First-principles data

DFT (PBEsol) predicts that Zn at the Σ11 (113)[1-10] symmetric tilt grain boundary in fcc Al (solute coverage of 1.08 nm⁻²) (remark: the same calculation in r2SCAN missed its lab check) has an energy change on moving the solute from its most stable bulk Al site to the most stable segregation site (negative if bound) of -0.06 eV.